Simulation summary

Br<sub>5</sub>K<sub>2</sub>MgNa (Cmc2<sub>1</sub>) was studied in r2SCAN+rVV10 shifted to the HSE06 gap, where its direct-transition absorption onset at α = 1 × 10⁴ cm⁻¹ equals 5.16 eV, its calculated absorption edge offset above E<sub>g</sub> equals 0.06 eV, its direct-transition absorption onset at α = 10 × 10⁴ cm⁻¹ equals 6.31 eV, its absorption coefficient at 589 nm from direct transitions equals 0.00 per μm and its photovoltaic efficiency limit of a 0.5 μm film from direct optical transitions equals 0.0 %.
Within r2SCAN+rVV10, Br<sub>8</sub>Li<sub>3</sub>Np (C2/m) is found to have an electron effective mass along b of 2.8 m_e and an electron effective mass at 4° from the a axis of 13 m_e.